Simulation summary

At the DFT-LDA level, wurtzite AlN with 33.3% Sc on the cation sublattice, the Sc atoms filling neighboring basal planes in turn (fully relaxed Al₃₂Sc₁₆N₄₈ supercell, single-domain) shows a C11 of 310 GPa, a C12 of 132 GPa, a C13 of 134 GPa, a C33 of 254 GPa and a C44 of 70 GPa.
At the r²SCAN+rVV10 level, t-Hf₀.₅Zr₀.₅O₂:Gd (P42/nmc) with 12.5% Gd on the cation sublattice and 3.12% charge-compensating V_O on the O sublattice (-2% biaxial strain relative to the polar phase's (001) plane, lowest-energy orientation for this phase, one Hf₁₄Zr₁₄Gd₄O₆₂ SQS cell) (remark: the tetragonal cell is distorted, and is tetragonal only on average; nearer to cubic than to tetragonal) shows an average Bader charge per Gd atom of 2.21 e, an average Bader charge per Hf atom of 2.72 e, an average Bader charge per Zr atom of 2.69 e and an average Bader charge per O atom of -1.36 e.
According to r²SCAN, an O atom (neighbours Zn at 1.94 Å (which has 4 O), Zn at 2.04 Å (4 O), In at 2.16 Å (5 O), In at 2.17 Å (6 O); 3.98 Å from the defect) at an O vacancy (charge 0; the missing O was bonded to 1 In, 1 Ga and 1 Zn; nearest metals Zn at 1.6 Å, Ga at 1.9 Å, In at 1.9 Å, Ga at 2.6 Å and Ga at 3.0 Å) in amorphous InGaZnO4 (remark: such values missed their lab check; a learned potential made the glass) has a ¹⁷O quadrupole coupling constant (C_Q) of -2.80 MHz and an EFG asymmetry parameter η of 0.12.
According to r²SCAN with semicore states, an In atom (bonded to 5 O at 2.07 to 2.30 Å) in amorphous indium gallium zinc oxide with an atomic ratio of In:Ga:Zn = 4:2:3 (quenched structure 5, no defects) (remark: such values missed their lab check, which had only other elements; a learned potential made the glass) has a quadrupole coupling constant C_Q of ¹¹⁵In of 335 MHz.
According to r²SCAN+rVV10, the reaction P-O + NH3 → P-NH2 + H-O of one molecule with one P-O bond in Si₂₈B₆P₄O₇₅ glass (a borophosphosilicate with Si, B and P in the atomic proportions 14:3:2) (lowest located in a site search for this bond type) (remark: this method missed its lab check on reaction energies; the glass is a bond-switching model) has a reaction energy ΔE referenced to the isolated molecule and the bare glass, negative if favorable of -0.69 eV.
At the transition-state theory on ωB97M-V//r²SCAN+rVV10 level, butanethiol adsorbed on hydroxylated m-ZrO₂(1̄11) surface (4.5 bridging OH/nm²) (simulation cell cross-section 1.33 nm²) (remark: not checked against measurements; includes a rearrangement of the surface) shows a k_B T² d ln k_des/dT for molecular desorption at 250 °C of 1.02 eV, a log10 of the molecular desorption rate constant in s⁻¹ at 150 °C of 5.6, a log10 of the molecular desorption rate constant in s⁻¹ at 250 °C of 8.0, a log10 of the molecular desorption rate constant in s⁻¹ at 350 °C of 9.6 and a log10 of the molecular desorption rate constant in s⁻¹ at 450 °C of 10.7.
According to harmonic transition-state theory on RPBE//rev-vdW-DF2, cleavage of a bond to H in BHN(C(CH₃)(NCH₃))(CH₃)* forming BN(C(CH₃)(NCH₃))(CH₃)* and H* on ruthenium (101̄5) has a log10 of the site-normalized backward rate constant in s⁻¹ at unit coverages, 300 °C of 4.8.
At the rev-vdW-DF2 level, vanadium on S's site in free-standing monolayer 2H-WS₂ (remark: such values missed their lab check) shows a (+1/0) donor level above the valence band of 0.15 eV, a (+1/0) donor level below the conduction band of 1.72 eV, a charge-state transition energy E(+1/0) on the absolute vacuum scale of -5.78 eV, a (0/−1) acceptor level above the valence band of 1.72 eV, a (0/−1) acceptor level below the conduction band of 0.15 eV and a charge-state transition energy E(0/-1) on the absolute vacuum scale of -4.21 eV.
According to binary-encounter-Bethe (BEB) theory on Hartree-Fock orbitals with an ωB97M-V threshold, gaseous C2HCl3 (name: trichloroethylene) (remark: not checked against measurements) has a Maxwellian electron-impact ionization rate coefficient at T_e = 2 eV of 2.6e-16 m³/s, a Maxwellian electron-impact ionization rate coefficient at T_e = 3 eV of 2.2e-15 m³/s, a Maxwellian electron-impact ionization rate coefficient at T_e = 5 eV of 1.5e-14 m³/s and a Maxwellian electron-impact ionization rate coefficient at T_e = 10 eV of 8.4e-14 m³/s.
According to r²SCAN+rVV10, an interstitial of S within the atomic layer of free-standing single-layer GaS (remark: such values missed their lab check) has a (0/−1) acceptor level above the valence band of 3.06 eV, a (0/−1) acceptor level below the conduction band of -0.25 eV, a charge-state transition energy E(0/-1) on the absolute vacuum scale of -3.44 eV, a (+2/0) transition level above the valence band of -0.41 eV, a (+2/0) transition level below the conduction band of 3.21 eV and a charge-state transition energy E(+2/0) on the absolute vacuum scale of -6.90 eV.
At the optB88-vdW//r²SCAN+rVV10 level, the reaction Ru(tmm)(CO)3 → C7H5O3Ru* + H* (by C-H scission; Ru(tmm)(CO)3 = tricarbonyl(trimethylenemethane)ruthenium) at a full inhibitor layer of acetylacetone (enol) (bound by Hacac → C5H7O2* + ½ H2; 2.7 per nm²) on bare W(110) surface (simulation cell cross-section 1.48 nm²) (remark: not checked against measurements; the top may be a constrained point on the way into the layer) shows a transition-state energy relative to the separated reactants of 2.28 eV and an inhibitor-induced shift in transition-state energy (inhibited minus uninhibited surface, each at its best site) of 6.86 eV.
At the LC-ωPBE-D3(BJ)/SMD//B3LYP-D4 level, the aqueous cleavage of the Hf-O bond of Hf(OH)3-OTi(OH)3 (a cluster model of doped or mixed HfO2) by F⁻ (with 3 extra explicit water molecules and 1 M etchant, route where the new group first attaches to the metal) (remark: this method missed its lab check; the change with temperature is unreliable; the metal has fewer neighbors than in many solids, so may react far more easily than its film; the metal may hold too few waters; ωB97M-V's barriers on metals are below measured ones; forms with a further bridge, which can be much lower, were left out) shows a decadic logarithm of the Eyring–Polanyi rate per bond in s⁻¹ at 80 °C with etchant at 1 mol dm⁻³ of 3.7.
According to r²SCAN, the H–N complex (Hᵢ–N_O) in quartz (SiO₂) [P3₂21] (charge 0, C1 symmetry, atom: the defect's H, with 1 N as neighbours) has an on-site IFC along the stiffest principal axis (rest of the lattice fixed) of 42.4 eV/Å², an on-site force constant along the intermediate principal axis (all other atoms fixed) of 4.87 eV/Å², an on-site IFC (softest axis, other atoms fixed) of 0.58 eV/Å² and a harmonic ZPE(H) − ZPE(D) of 86 meV.
At the r²SCAN+rVV10 level, BF₃/Si(111):CH₃, with each top-layer Si bonded to a single CH₃ (0.87 intact molecules per nm²) (remark: at best metastable, as a reacted form is lower in r2SCAN+rVV10) shows a net atoms-in-molecules (Bader) charge on the adsorbate of -0.03 e and a shift in the local vacuum level above the surface upon adsorption of 0.08 eV.
At the harmonic transition-state theory on optB88-vdW//rev-vdW-DF2 level, the reaction Al(N(CH3)2)(Cp)* → Al(Cp)* + N(CH3)2* on Al-terminated Al3Ta(110) (remark: the same calculation in rev-vdW-DF2 missed its lab check on barriers) shows a base-10 logarithm of the forward reaction rate constant in s⁻¹ at 200 °C of 1.4, a base-10 logarithm of the forward reaction rate constant in s⁻¹ at 300 °C of 3.5, a base-10 logarithm of the forward reaction rate constant in s⁻¹ at 400 °C of 4.9 and a log10 of the site-normalized backward rate constant in s⁻¹ at unit coverages, 300 °C of 6.8.
At the r²SCAN level, the H interstitial (Hᵢ) in hafnium zirconium oxide HfZrO₄ [Pc] (polar orthorhombic phase, Hf and Zr in alternate (001) planes, charge -1, atom: Hf with 1 H at 2.02 Å and 7 O at 2.07 to 2.40 Å, 2.0 Å from the defect) shows a net Bader charge on Hf in the ground state of 2.60 e and a Bader charge difference Δq of Hf (defective minus pristine crystal) of -0.06 e.
At the HSE06 band edges on the r²SCAN+rVV10 line-up level, a shorted capacitor of polar (Pca21) HfO2 (111) between Si-ended CoSi2(111) electrodes (6 cation planes thick, fluorite-type CoSi2 strained to fit the film, abrupt single-domain model, polarization counted from cubic fluorite) (remark: this method missed its lab check; the electrode is strained by up to 5.3%) shows a Φ_n (P pointing away from the interface) of 2.20 eV, an electron injection barrier at the electrode to which the polarization points of 2.49 eV, a p-type SBH (polarization away from the interface) of 3.93 eV and a Φ_p (P pointing toward the interface) of 3.64 eV.
At the scalar-relativistic r²SCAN level, an isolated pair of neutral Li and O atoms (lowest electronic state found, head-on collision, by centre-of-mass energy) (remark: not checked against measurements) shows a distance of closest approach at 1000 eV of 0.1554 Å and a distance of closest approach at 3000 eV of 0.0748 Å.
At the r²SCAN+rVV10 with PBEsol's Born charges and ε∞ level, the perovskite modification of SrTiO₃ ((111) film clamped to the lattice of SrIrO3, space group Cc, pseudocubic axes a ≤ b ≤ c, single domain at 0 K and fixed strain) (remark: this method missed its lab check; a very soft mode makes the permittivity uncertain normal to the film; functionals disagree over twofold along one direction; functionals disagree on how polar it is; the cell is polar, so this may be a frozen ferroelectric's response; omits the quantum motion that keeps real SrTiO3 non-polar) shows a lowest principal static dielectric constant of 120, a median eigenvalue of the static permittivity tensor ε_s of 202 and a largest eigenvalue of the static dielectric tensor of 414.
At the harmonic transition-state theory on rev-vdW-DF2 level, the reaction W(CH3NCH2)(N(CH3)2)* → W(N(CH3)2)* + CH3NCH2* on Si-terminated tetragonal WSi2(112) (remark: this method missed its lab check on barriers; a much lower path may exist; an earlier saddle may be higher) shows a base-10 logarithm of the forward reaction rate constant in s⁻¹ at 200 °C of 1.8, a base-10 logarithm of the forward reaction rate constant in s⁻¹ at 300 °C of 3.9 and a base-10 logarithm of the forward reaction rate constant in s⁻¹ at 400 °C of 5.5.
According to RPBE ΔSCF on r²SCAN+rVV10 geometries, an O atom (bonded to C, and to Rh of the surface; accepting an H bond from O) of intact adsorbed acetylacetone (enol) on bare Rh(111) (coverage 1.01 per nm²) (remark: not checked against measurements) has a core-level O 1s binding-energy shift (relative to O bonded to C in gaseous Hacac, after adding the adsorbate-free surface's work function) of -1.77 eV.
According to r²SCAN, the Σ3 (55-1)/(117)[1-10] asymmetric tilt grain boundary in rock-salt ZrN (remark: not checked against measurements; may include another fault beside the boundary; a lower structure may exist) has a grain boundary energy (γ_gb) of 1.467 J/m² and an excess volume per unit area of 0.56 Å.
According to r²SCAN, an Ga3≡N• dangling bond near the Si₃N₄/polar GaN interfaces (0.9 Å into the GaN from interface 2, the N face, (000-1), of GaN against Si3N4, total charge 0, reaction: N-H + H′2 → N-H′ + HH′) (remark: one path at one site in one model; not checked against measurements) has a forward barrier height of 2.13 eV, a reverse reaction barrier of 1.42 eV and an energy change of the reaction (products minus reactants) of 0.71 eV.
According to ωB97M-V/SMD//B3LYP-D4, the first transition state in Ga₂O₃ etching by aqueous HF with H₃O⁺, modeled as Ga-O bond breaking in the Ga(OH)₂(H₂O)-OGa(OH)₂(H₂O) cluster (3 further explicit waters, etchant at 1 mol/L, its parts already together, a path on which the metal first binds the new group; at this point: Ga-F forms) has a Wiberg index of the scissile Ga–O bond to the leaving group of 0.49, an intrinsic atomic orbital (IAO) charge on the Ga center of 1.41 e, a net atomic charge of the leaving O from IAO population analysis of -0.81 e and a Ga-F WBO (bond being formed) of 0.09.
At the HSE06 on r²SCAN geometries level, an O atom (bonded to 2 In, 1 Ga and 1 Zn; 3.50 Å from the defect) at interstitial H (charge -1; as a hydroxyl; nearest metals Ga at 2.4 Å, In at 2.6 Å, Zn at 2.7 Å, In at 2.7 Å and In at 2.9 Å) in amorphous indium gallium zinc oxide with an atomic ratio of In:Ga:Zn = 3:1:2 (remark: such values missed their lab check; a learned potential made the glass; metals trap two of the electrons, and in HSE06 such forms are almost never as stable as charge +1; includes a lasting rearrangement of the glass) shows a ¹⁷O quadrupole coupling constant (C_Q) of -1.98 MHz.
At the LAK on r²SCAN geometries level, an O atom (bonded to 3 In and 1 Zn; 2.79 Å from the defect) at an O vacancy holding two H (charge 0; as two H on metals; the missing O was bonded to 3 In; nearest metals In at 2.0 Å, In at 2.1 Å, In at 2.3 Å, In at 2.8 Å and In at 3.3 Å) in amorphous indium zinc oxide with an atomic In:Zn ratio of 5:1 (remark: such values missed their lab check; a learned potential made the glass; the sign means little, as η is near 1) shows a ¹⁷O quadrupole coupling constant (C_Q) of 1.66 MHz.
According to LAK on r²SCAN geometries, a Zn atom (bonded to 4 O; 2.61 Å from the defect) at interstitial H (charge -1; as a hydroxyl; nearest metals Ga at 2.4 Å, Zn at 2.6 Å, In at 3.0 Å, Ga at 3.1 Å and Zn at 3.3 Å) in amorphous In-Ga-Zn oxide (In:Ga:Zn = 1:3:2) (remark: such values missed their lab check; a learned potential made the glass; metals trap two of the electrons, and in HSE06 such forms are almost never as stable as charge +1; includes a lasting rearrangement of the glass) has an electric quadrupole interaction constant C_Q(⁶⁷Zn) of 15.0 MHz.
At the HSE06 on r²SCAN geometries level, As_Te at the (111) CTB in cadmium telluride CdTe [F4̄3m] (rotational twin, defect charge q = -1) (remark: not checked against measurements) shows a dopant segregation energy at the site closest to the fault plane, taken from the side of the polar fault with the lower dopant energy, negative values meaning segregation is favored of 0.015 eV and a minimum segregation energy over sites near the planar fault, for the side of the polar fault on which the defect has the lower energy, negative if bound to the fault of 0.007 eV.
At the transition-state theory on rev-vdW-DF2//r²SCAN+rVV10 level, the reaction [C4H7O]* + Mo(cht)(CO)3 → [C4H7O]Mo(cht)(CO)2* + CO (Mo(cht)(CO)3 = tricarbonyl(cycloheptatriene)molybdenum) at a full inhibitor layer of butanal (bound by butanal → C4H7O* + ½ H2; 5.6 per nm²), less one molecule per cell, on clean (100) surface of TiN (supercell area 1.78 nm², p_gas = 10 Pa) (remark: not checked against measurements; a spectator ligand has slipped on or left its metal; from a constrained structure, not a true saddle; its electronic state is in doubt; with estimated vibrations) shows an Arrhenius activation energy at 250 °C, relative to the adsorbed state of 2.05 eV and a lg(k/s⁻¹) for the reaction starting from the adsorbed state, 250 °C of -8.9.
According to scalar-relativistic r²SCAN, an isolated pair of neutral F and Y atoms (lowest electronic state found, spin-unrestricted) has an expectation value of the S² operator with the atoms 0.45 Å apart of 1.00, an expectation value of the S² operator with the atoms 0.5 Å apart of 1.01, an expectation value of the S² operator with the atoms 0.6 Å apart of 1.01, an expectation value of the S² operator with the atoms 0.7 Å apart of 1.01, an expectation value of the S² operator with the atoms 0.8 Å apart of 2.00 and an expectation value of the S² operator with the atoms 0.9 Å apart of 2.00.
At the r²SCAN level, an O atom (bonded to 3 In and 1 Ga; 3.53 Å from the defect) at interstitial H (charge -1; as a hydroxyl; nearest metals Zn at 2.5 Å, In at 2.8 Å, In at 2.8 Å, Ga at 3.0 Å and Ga at 3.1 Å) in amorphous indium gallium zinc oxide with an atomic ratio of In:Ga:Zn = 4:1:1 (remark: not checked against measurements; a learned potential made the glass; it may ionize in a larger cell; metals trap two of the electrons, and in HSE06 such forms are almost never as stable as charge +1; without the cell's charged background, about 0.2 eV higher per unit of positive charge; with the core hole its sign may differ) shows an initial-state O 1s binding energy relative to the average for oxygen in the defect-free film of 0.08 eV and an initial-state O 1s core-level binding energy shift relative to the same atom in the defect-free structure of -0.12 eV.
According to r²SCAN+rVV10, AlN (wurtzite), Zr content 18.8% of cation sites, compensating cation vacancies 6.25% of cation sites (cell relaxed to zero stress, single Al₃₆Zr₉N₄₈ SQS, all units switched together via the layered hexagonal phase) has a V‡ per cation site of 21.35 Å3, a (c/a)_TS of 1.278 and a calculated energy band gap (at the transition state) of 2.13 eV.